Computed values

[r2SCAN] tetragonal LaSc2Cu in P4/mmm: ⟨q_Bader⟩(La) = -0.22 e, ⟨q_Bader⟩(Sc) = 1.10 e, ⟨q_Bader⟩(Cu) = -1.99 e
[r2SCAN] orthorhombic Nb3CrB7 in Cmcm: Nb 4d partial density of states at the Fermi level per eV per Nb atom = 0.51, Cr 3d partial density of states at the Fermi level per eV per Cr atom = 0.89, B 2p partial density of states at the Fermi level per eV per B atom = 0.068
[r2SCAN] tetragonal YRu2GeSi in I4mm: number of electrons in occupied 4d states per Y atom = 1.9, normalized first moment of the occupied Y 4d projected density of states about EF = -2.67 eV, number of electrons in occupied 4d states per Ru atom = 7.5, normalized first moment of the occupied Ru 4d projected density of states about EF = -2.36 eV, number of electrons in occupied 4s states per Ge atom = 1.3, normalized first moment of the occupied Ge 4s projected density of states about EF = -9.35 eV
[r2SCAN] FeGeAsO in Pmc21: mean Bader basin volume V_Bader of Fe = 12.6 Å3, mean Bader basin volume V_Bader of Ge = 16.2 Å3, mean Bader basin volume V_Bader of As = 25.8 Å3, mean Bader basin volume V_Bader of O = 12.8 Å3
[r2SCAN] orthorhombic Zr3Cu9Al2 in Immm: mean Bader basin volume V_Bader of Zr = 14.6 Å3, mean Bader basin volume V_Bader of Cu = 15.7 Å3, mean Bader basin volume V_Bader of Al = 8.9 Å3
[r2SCAN] tetragonal CuGaSiSe4 in I-4: pressure coefficient of the band gap dE_g/dP = 86.4 meV/GPa, calculated bandgap volume deformation potential αV = -3.88 eV, calculated rate of change of the minimum vertical gap with the natural logarithm of volume = -3.88 eV, bulk modulus = 44.9 GPa
[r2SCAN+rVV10 shifted to the HSE06 gap] triclinic C16H13N3 in P-1: calculated E_onset − Eg = 0.05 eV, photon energy at which the direct absorption coefficient reaches 10 μm⁻¹ = 2.71 eV, absorption coefficient at 589 nm from direct transitions = 0.00 per μm, maximum theoretical PV efficiency for a 0.5-micrometer-thick absorber (direct absorption only) = 7.4 %
[r2SCAN+U] orthorhombic Ba2MnO4 in Pnma: principal component of the electric field gradient at the manganese site = -9.80 ×10²¹ V/m², ηQ(Mn) = 0.57, abs(CQ) for Mn = 78.2 MHz, max. NQR freq. (Mn) = 22.2 MHz
[r2SCAN] D023 HfAl3: principal component of the electric field gradient at the hafnium site = -5.25 ×10²¹ V/m², ηQ(Hf) = 0.00, abs(CQ) for Hf = 428 MHz, max. NQR freq. (Hf) = 91.8 MHz
[r2SCAN] monoclinic Fe2Ni2PdPt2 in C2/m: bulk modulus = 208 GPa
[r2SCAN] orthorhombic Ba2AgO3 in Immm: total magnetic moment per atom = 0.00 Bohr magnetons per atom
[r2SCAN+rVV10] orthorhombic AuAlTe2 in Pccm: pressure coefficient of the band gap dE_g/dP = -296 meV/GPa, calculated bandgap volume deformation potential αV = 4.63 eV, calculated rate of change of the minimum vertical gap with the natural logarithm of volume = 3.68 eV, bulk modulus = 15.6 GPa